Computed values

[DFT-r2SCAN] zinc orthosilicate phase II, (111) surface: surface energy = 1.35 J/m²
[DFT-r2SCAN] SrGa2As2O7 (R32), (01-12) surface: surface energy = 0.82 J/m²
[r²SCAN+rVV10] CaIn2P2 (P6_3/mmc), (10-11) surface (remark: may be polar): surface energy = 0.99 J/m²
[DFT-r2SCAN] YFe4Si2 (Pnnm), (211) surface: surface energy = 1.98 J/m²
[DFT-r2SCAN] TiMo5 (C2/m), (11-1) surface: surface energy = 3.23 J/m²
[DFT-r2SCAN] ThCuAs2 (P4/nmm), (112) surface: surface energy = 0.93 J/m²
[DFT-r2SCAN] MgZn4Se5 (P3m1), (10-10) surface: surface energy = 0.40 J/m²
[r²SCAN+rVV10] chalcopyrite BeSnAs2 (I-42d), (211) surface: surface energy = 1.02 J/m²